Compound  Space group  System  Method  Remark  Ideal shear strength (ISS) taken as the first peak in true stress [GPa]
Ru  P63/mmc  in shear on (10-11) along [-12-10], other stresses relaxed  DFT-PBEsol  the same calculation in r2SCAN missed its lab check; in r2SCAN an instability sets in before the peak  27.2
ZrN  Fm-3m  fully relaxed (111)[1-10] shear deformation  DFT-PBEsol  the same calculation in r2SCAN missed its lab check  31.0
BN  P63/mmc  layered hexagonal structure, (0001)[1-100] shear, other stresses relaxed  optB88-vdW  the same calculation in r2SCAN+rVV10 missed its lab check  0.32